Co2 Y1 Zr1 (P4/mmm, no. 123); HSE06; DOS near EF (about ±0.4 eV) 0.463 states/eV per atom; near-EF spin polarization 20.64 %; maximum atom-resolved spin moment 1.651 μ_B
Al4 Cu4 Mo3 (Cm, no. 8); HSE06; DOS near EF (about ±0.4 eV) 0.332 states/eV per atom
hexagonal YSi₂, Pd-for-Si substitution, 1 in 16; PBEsol; DOS near EF (about ±0.4 eV) 0.417 states/eV per atom
Cr1 P1 Pt5 (P4/mmm, no. 123); OFR2; DOS near EF (about ±0.4 eV) 0.712 states/eV per atom; near-EF spin polarization 66.05 %; maximum atom-resolved spin moment 3.235 μ_B
Al1 Hf4 Ni1 (I422, no. 97), neutral antisite Hf on the Ni sublattice, 24-atom cell; LDA; DOS near EF (about ±0.4 eV) 1.077 states/eV per atom
Be12Mo (I4/mmm), neutral Mo-on-Be antisite (12-fold site), 52-atom cell; HISS; DOS near EF (about ±0.4 eV) 0.160 states/eV per atom
Ag6 Sn2 Zn1 (Immm, no. 71); r²SCAN+rVV10; DOS near EF (about ±0.4 eV) 0.313 states/eV per atom
TiIrGe (Pnma), neutral H interstitial, 24-atom cell; r2SCAN; DOS near EF (about ±0.4 eV) 0.604 states/eV per atom
Zr3Ru4Ga (R-3m), neutral Zr vacancy (14-fold site), 32-atom cell; HSE06; DOS near EF (about ±0.4 eV) 0.381 states/eV per atom
Ga4 Mn1 Ti1 (P4/mmm, no. 123), Hf-for-Ti substitution, 1 in 4; vdW-DF-C09; DOS near EF (about ±0.4 eV) 0.329 states/eV per atom
Al1 Hf1 Pt1 (P6̄2c, no. 190), Au-for-Pt substitution (9-fold site), 1 in 12; OFR2; DOS near EF (about ±0.4 eV) 0.371 states/eV per atom
Ni2CuAl4 (C2/m), Pd substituting for Ni (site 2 of 2), 25% Pd; r2SCAN; DOS near EF (about ±0.4 eV) 0.292 states/eV per atom
Co1 Fe1 Ir1 Ti3 (I4/mmm, no. 139); r²SCAN+rVV10; DOS near EF (about ±0.4 eV) 0.529 states/eV per atom; near-EF spin polarization 48.23 %; maximum atom-resolved spin moment 1.577 μ_B
Ga1 Si3 W2 (P4mm, no. 99), neutral Si monovacancy (next to 4 Ga, 1 Si and 5 W), 24-atom cell; vdW-DF3-opt1; DOS near EF (about ±0.4 eV) 0.492 states/eV per atom
Cu1 Sb1 Sn1 (P3m1, no. 156); HSE06; DOS near EF (about ±0.4 eV) 0.357 states/eV per atom
Ag1 Ba2 Li1 Pd2 Zn2 (Pm, no. 6); HSE06; DOS near EF (about ±0.4 eV) 0.403 states/eV per atom; E_mix (ref. BaPdAgZn and BaPdLiZn, both R3m) -6.910 meV/atom
V9MoW (Cm); vdW-DF3-opt2; DOS near EF (about ±0.4 eV) 1.364 states/eV per atom; E_mix (ref. V₉Mo₂ and V₉W₂, both C2/m) 0.655 meV/atom
Pd6 Si4 Sr1 (P6̄m2, no. 187); r²SCAN+SOC; DOS near EF (about ±0.4 eV) 0.359 states/eV per atom
HfZrTi6Mn4 (I4/mmm); HISS; DOS near EF (about ±0.4 eV) 0.555 states/eV per atom; E_mix (ref. ZrTi₃Mn₂ and HfTi₃Mn₂, both P4/mmm) 0.019 meV/atom
Ag1 Au1 Cu2 Pt3 (P1, no. 1); PBEsol; DOS near EF (about ±0.4 eV) 0.642 states/eV per atom; E_mix (ref. Pt₃Ag₂Cu₂ and Pt₃Au₂Cu₂, both C2/m) -2.992 meV/atom
C3 Hf2 W2 (P1̄, no. 2); LDA; DOS near EF (about ±0.4 eV) 0.381 states/eV per atom
SrMg5 (P6/mmm); LDA; DOS near EF (about ±0.4 eV) 0.542 states/eV per atom
Co3 Ni1 Pt4 (I4/mmm, no. 139); r2SCAN; DOS near EF (about ±0.4 eV) 0.816 states/eV per atom; near-EF spin polarization -61.35 %; maximum atom-resolved spin moment 2.198 μ_B
Ta4AuC3 (P63/mmc); LDA; DOS near EF (about ±0.4 eV) 0.392 states/eV per atom